Computed values

Os1 Si1 (Pm-3m), interstitial Os (Os<sub>i</sub>)
functional: r²SCAN + transition-state theory with r²SCAN vibrations
remark: this method missed its lab check on diffusion in compounds; a lower path may exist; uses lower magnetic states in which it wasn't relaxed
log10(D<sub>defect</sub> / cm² s⁻¹) at 300 °C: -9.0

Au vacancy on Al-terminated P21/m AuAl(001), ideal bulk cut, most stable termination, unit cell with β = 92°
functional: RPBE + transition-state theory with r²SCAN vibrations
remark: the same calculation in r2SCAN missed its lab check on pure metals' adatoms; its lowest form is Au vacancy plus Al on Au's site plus Au on Al's site; a lower path may exist; may depend on the cell's size; this ideal face wouldn't be stable in equilibrium
decimal logarithm of the defect diffusivity in cm²/s for surface migration along [010] at 300 °C: -11.2

Ni1 Si1 (Pnma), substitutional Ni on the Si sublattice paired with a single Si vacancy
functional: PBEsol + transition-state theory with r²SCAN vibrations
remark: the same calculation in r2SCAN missed its lab check on diffusion in compounds; its lowest form is Ni vacancy plus 2 × Ni on Si's site
log10 D<sub>d</sub> ∥ b (defect diffusivity in cm²/s, T = 300 °C): -10.4

Hf1 Si1 (Pnma), interstitial Hf (Hf<sub>i</sub>)
functional: PBEsol + transition-state theory with r²SCAN vibrations
remark: the same calculation in r2SCAN missed its lab check on diffusion in compounds; its lowest form is Hf on Si's site plus Si interstitial; a lower path may exist
log10 D<sub>d</sub> ∥ c (defect diffusivity in cm²/s, T = 300 °C): -16.7

Al1 Hf1 (Cmcm), substitutional Al on the Hf sublattice paired with a single Hf vacancy
functional: PBEsol + transition-state theory with r²SCAN vibrations
remark: the same calculation in r2SCAN missed its lab check on diffusion in compounds; its lowest form is Al vacancy plus 2 × Al on Hf's site; a lower path may exist
log10 D<sub>d</sub> ∥ a (defect diffusivity in cm²/s, T = 300 °C): -18.9

Al2 Ca1 (Fd-3m), substitutional Ca on the Al sublattice paired with a single Al vacancy
functional: r²SCAN + transition-state theory with r²SCAN vibrations
remark: this method missed its lab check on diffusion in compounds
log10(D<sub>defect</sub> / cm² s⁻¹) at 300 °C: -13.0

the Al adatom on Al-terminated D022 Al3Hf(112), top atoms shifted to the lowest form found in the cut's own cell
functional: PBEsol + transition-state theory with r²SCAN vibrations
remark: the same calculation in r2SCAN missed its lab check on pure metals' adatoms
decimal logarithm of the defect diffusivity in cm²/s for surface migration along [11-1] at 300 °C: -8.4
log10 of the surface diffusion coefficient for mass transport times layer thickness, δD_s in cm³/s, at 100 °C along [11-1] for the stoichiometric crystal: -27.2
log10 of the surface diffusion coefficient for mass transport times layer thickness, δD_s in cm³/s, at 300 °C along [11-1] for the stoichiometric crystal: -20.8
log10 of the surface diffusion coefficient for mass transport times layer thickness, δD_s in cm³/s, at 400 °C along [11-1] for the stoichiometric crystal: -19.0

Ru2Si (Pnma), Si on Ru's site paired with one Ru vacancy
functional: RPBE + transition-state theory with r²SCAN vibrations
remark: the same calculation in r2SCAN missed its lab check on diffusion in compounds; a lower path may exist
log10 D<sub>d</sub> ∥ b (defect diffusivity in cm²/s, T = 300 °C): -13.7

Rh adatom on the Si-terminated (011) surface of MnP-type RhSi, lowest-energy termination, no surface reconstruction
functional: RPBE + transition-state theory with r²SCAN vibrations
remark: the same calculation in r2SCAN missed its lab check on pure metals' adatoms
decimal logarithm of the defect diffusivity in cm²/s for surface migration along [100] at 300 °C: -13.4
log10 of the surface diffusion coefficient for mass transport times layer thickness, δD_s in cm³/s, at 100 °C along [100] for the stoichiometric crystal: -44.2
log10 of the surface diffusion coefficient for mass transport times layer thickness, δD_s in cm³/s, at 300 °C along [100] for the stoichiometric crystal: -31.9
log10 of the surface diffusion coefficient for mass transport times layer thickness, δD_s in cm³/s, at 400 °C along [100] for the stoichiometric crystal: -28.5

the W vacancy on bcc W(310), ideal cut
functional: PBEsol + transition-state theory with r²SCAN vibrations
remark: the same calculation in r2SCAN missed its lab check on pure metals' adatoms
decimal logarithm of the defect diffusivity in cm²/s for surface migration across [001] at 300 °C: -24.7
base-10 logarithm of the surface mass-transport diffusivity δD (cm³/s) perpendicular to [001] at 100 °C: -49.8
base-10 logarithm of the surface mass-transport diffusivity δD (cm³/s) perpendicular to [001] at 300 °C: -35.5
base-10 logarithm of the surface mass-transport diffusivity δD (cm³/s) perpendicular to [001] at 400 °C: -31.5

the Cu adatom on Al-terminated D513 Cu2Al3(0001), top atoms shifted to the lowest form found in the cut's own cell
functional: PBEsol + transition-state theory with r²SCAN vibrations
remark: the same calculation in r2SCAN missed its lab check on pure metals' adatoms; this form of the face wouldn't be stable in equilibrium
log₁₀(D<sub>d</sub> / cm² s⁻¹) at 300 °C: -12.5

the Al adatom on Al-terminated D513 Ni2Al3(10-10), ideal cut, lowest-energy termination
functional: r²SCAN + transition-state theory with r²SCAN vibrations
remark: this method missed its lab check on pure metals' adatoms
decimal logarithm of the defect diffusivity in cm²/s for surface migration across [010] at 300 °C: -7.8
decimal logarithm of the thickness-weighted surface mass diffusivity δD in cm³/s at 100 °C, across [010], in the stoichiometric crystal: -21.2
decimal logarithm of the thickness-weighted surface mass diffusivity δD in cm³/s at 300 °C, across [010], in the stoichiometric crystal: -16.9
decimal logarithm of the thickness-weighted surface mass diffusivity δD in cm³/s at 400 °C, across [010], in the stoichiometric crystal: -15.8

Ti adatom on FeB-structured TiSi(010) with mixed Si–Ti termination, unreconstructed surface
functional: RPBE + transition-state theory with r²SCAN vibrations
remark: the same calculation in r2SCAN missed its lab check on pure metals' adatoms; its lowest form is Ti on Si's site plus Si adatom; uses lower magnetic states in which it wasn't relaxed; this ideal face wouldn't be stable in equilibrium
decimal logarithm of the defect diffusivity in cm²/s for surface migration across [001] at 300 °C: -13.4
decimal logarithm of the thickness-weighted surface mass diffusivity δD in cm³/s at 100 °C, across [001], in the stoichiometric crystal: -40.8
decimal logarithm of the thickness-weighted surface mass diffusivity δD in cm³/s at 300 °C, across [001], in the stoichiometric crystal: -29.5
decimal logarithm of the thickness-weighted surface mass diffusivity δD in cm³/s at 400 °C, across [001], in the stoichiometric crystal: -26.4

Si3 Ti5 (P6<sub>3</sub>/mcm), substitutional Ti on the Si sublattice paired with a single Si vacancy
functional: PBEsol + transition-state theory with r²SCAN vibrations
remark: the same calculation in r2SCAN missed its lab check on diffusion in compounds; a lower path may exist
log10 D<sub>defect</sub> (cm²/s) at 300 °C, in-plane (⊥ c): -29.3

Al3 Os2 (I4/mmm), substitutional Al on the Os sublattice paired with a single Os vacancy
functional: r²SCAN + transition-state theory with r²SCAN vibrations
remark: this method missed its lab check on diffusion in compounds; uses lower magnetic states in which it wasn't relaxed
log10 D<sub>defect</sub> (cm²/s) at 300 °C, in-plane (⊥ c): -24.6

the Al adatom on Al-terminated D023 Al3Zr(112), ideal cut, lowest-energy termination
functional: PBEsol + transition-state theory with r²SCAN vibrations
remark: the same calculation in r2SCAN missed its lab check on pure metals' adatoms
decimal logarithm of the defect diffusivity in cm²/s for surface migration across [-110] at 300 °C: -10.6
decimal logarithm of the thickness-weighted surface mass diffusivity δD in cm³/s at 100 °C, across [-110], in the stoichiometric crystal: -31.8
decimal logarithm of the thickness-weighted surface mass diffusivity δD in cm³/s at 300 °C, across [-110], in the stoichiometric crystal: -23.7
decimal logarithm of the thickness-weighted surface mass diffusivity δD in cm³/s at 400 °C, across [-110], in the stoichiometric crystal: -21.5